Calculated properties

Ta₂WSiC₄ (P3m1), +1.6% biaxial strain in the (0001) plane, other dimensions held
functional: r2SCAN
lowest zone-center optical phonon frequency (negative if imaginary): 61.16 cm-1

CaZrSn2O7 (C2)
functional: r2SCAN
lowest zone-center optical phonon frequency (negative if imaginary): 63.14 cm-1
direction-averaged optical dielectric constant: 3.547
orientationally averaged refractive index in the long-wavelength limit: 1.883